Simulation summary

Formula	Theory	Energy relative to the starting structure [eV]
Si: the Si(001) surface with 1 Ge, 1 P and 3 H added, structure f356f3	PBEsol	-0.34